gaseous Ni(NH2)2, name: diamidonickel; binary-encounter-Bethe (BEB) theory on Hartree-Fock orbitals with an ωB97M-V threshold (remark: not checked against measurements; its ionization threshold is unsure; Hartree-Fock's electronic state may differ from DFT's); electron-impact ionization rate constant (Maxwellian EEDF, Te = 2 eV): 2.9e-16 m³/s; electron-impact ionization rate constant (Maxwellian EEDF, Te = 3 eV): 2e-15 m³/s; electron-impact ionization rate constant (Maxwellian EEDF, Te = 5 eV): 1.2e-14 m³/s; electron-impact ionization rate constant (Maxwellian EEDF, Te = 10 eV): 5.6e-14 m³/s